Calculated properties

Formula, Space group, Functional, Mean imaginary part of the interband dielectric function from 800 to 2500 nm
ordered Ba0.5Ca0.5ZnGe, P-3m1, r²SCAN, 11
AlHf4C2N, P6_3/mmc, r²SCAN, 20
AlRu5Ge4, P4/mmm, r²SCAN, 12
FeRh4Ge2, R-3m, r²SCAN, 27
RhRuY4, I4_1/amd, r²SCAN, 32
NbTa2TiB4, Pmm2, r²SCAN, 31
Sc2TiPtN, P4/mmm, r²SCAN, 26
AgPt4Pd, P4/mmm, r²SCAN, 65
Zn4MgSr2Si3, P-4m2, r²SCAN, 14
ordered Ta1.5Nb1.5Rh, R32, r²SCAN, 63
Pt5Rh6Ta, Cmmm, r²SCAN, 76
Sn3Zn6Y2, P-62m, r²SCAN, 25